PBEsol+DMFT run on Sr2Cu3O5 (#65), +1% biaxial strain in the (010) plane finished: max. long-lived d moment (PM state) = 0.356 Bohr magnetons, largest instantaneous d-shell magnetic moment = 0.908 Bohr magnetons, quasiparticle mass enhancement = 3.224
PBEsol+DMFT run on V4WIn3 (#123) finished: max. long-lived d moment (PM state) = 2.146 Bohr magnetons, largest instantaneous d-shell magnetic moment = 2.782 Bohr magnetons
PBEsol+DMFT run on YFeGa5 (#123) finished: max. long-lived d moment (PM state) = 0.355 Bohr magnetons, largest instantaneous d-shell magnetic moment = 1.745 Bohr magnetons, quasiparticle mass enhancement = 1.293
PBEsol+DMFT run on NiAgCu6 (#25), +2% biaxial strain in the (010) plane, other dimensions held finished: max. long-lived d moment (PM state) = 0.214 Bohr magnetons, largest instantaneous d-shell magnetic moment = 0.988 Bohr magnetons, quasiparticle mass enhancement = 1.361